Calculated properties

Task: estimate the PBEsol result for interstitial Cr in C [Fd-3m] (neutral) (remark: its small supercell probably lowers the symmetry; from a small supercell, whose images affect the defect strongly; rough, as a distortion around the defect is nearly unstable).
Answer: stretching force constant between Cr and C (the 8th nearest C among the neighbors of Cr and of its starting site) 14.8 eV/Å², stretching force constant between Cr and C (the 9th nearest C among the neighbors of Cr and of its starting site) 13.5 eV/Å² and stretching force constant between Cr and C (the 10th nearest C among the neighbors of Cr and of its starting site) 14.2 eV/Å²